DFT results

gas-phase ion-pair formation e⁻ + BCl(OtBu) → BCl⁻ + OtBu⁺ (rearranged) + e⁻ / r2SCAN-D4//ωB97X-D3(BJ) (remark: not checked against measurements) / reaction threshold energy from thermochemistry at 0 K 10.17 eV
gas-phase ion-pair formation e⁻ + SbH2(OMe) → SbH2⁻ + OCH3⁺ (rearranged) + e⁻ / PBE0-D3(BJ)//ωB97X-D3(BJ) (remark: not checked against measurements) / reaction threshold energy from thermochemistry at 0 K 8.61 eV
the gas-phase dissociative electron attachment e⁻ + MoOCl(NH2) → MoCl(NH2)⁻ + O / PBE0-D3(BJ)//ωB97X-D3(BJ) (remark: not checked against measurements; a ground state's spin is unsure) / reaction threshold energy from thermochemistry at 0 K 5.16 eV
gas-phase ion-pair formation e⁻ + IrCp(CO)(py) → IrCp(py)⁻ (rearranged) + CO⁺ + e⁻, py: pyridine / B2GP-PLYP-D3(BJ)//ωB97X-D3(BJ) (remark: not checked against measurements) / reaction threshold energy from thermochemistry at 0 K 15.36 eV